DFT results

With CCSD(T)//ωB97X-D3(BJ), we obtain for the gas-phase protolysis GeH4 + N2H4 → GeH3NHNH2 + H2 (remark: the same calculation in ωB97M-V missed its lab check on activation energies; its basis overbinds saddles with such heavy atoms, so the barrier is probably too low) an activation enthalpy ΔH‡ at 298 K for the singlet pathway from isolated reactants of 200.5 kJ/mol.
Calculations on the gas-phase reaction HfCp(OtBu)3 → HfCp(OH)(OtBu)2 + Me2C=CH2 with PBE0-D3(BJ) (remark: not checked against measurements) yield a Δ‡H at 298 K (one step) of 242.2 kJ/mol and a S_TS − S_reactants at 298 K and 1 bar, single step of -15 J/(mol K).